Calculated properties

At the DFT (r2SCAN) level, ZrCd₃ (Pm3̄m, #221) shows a B0 of 86 GPa.